Computed values

unsupported 8-cation-layer HfO2 (-101) slab cleaved from the monoclinic P21/c phase, with 1 × (O added as a peroxide) on each face per 35 Å² cell
functional: r2SCAN+rVV10
remark: not checked against measurements
surface stress component parallel to the 5.18 Å lattice vector (positive = tensile): 0.27 N/m
in-plane surface stress normal to the 5.18 Å lattice vector (positive = tensile): 2.58 N/m
magnitude of the shear component of the surface stress along the 5.18 Å axis: 0.00 N/m